Computed values

Crystal	Space group	Theory	Remark	Incompressibility [GPa]
Ta4Ir3	P6/mmm	MACE-MPA-0 (machine-learned potential)	-	272
Bi2PbO5	Cmc2_1	MACE-MPA-0 (machine-learned potential)	-	34
CrTiNbN3	I4mm	SevenNet-0 (machine-learned potential)	not the ground state	283
NbRu	P4/nmm	r²SCAN	-	223
MoCoSi	F-43m	PET-OMat-S (machine-learned potential)	-	177
Ga2Al2AsSb3	C2	MACE-MPA-0 (machine-learned potential)	-	53
MgHg7S5Se3	P3m1	SevenNet-0 (machine-learned potential)	-	46
half-Heusler TiPtSn	-	MACE-MPA-0 (machine-learned potential)	-	132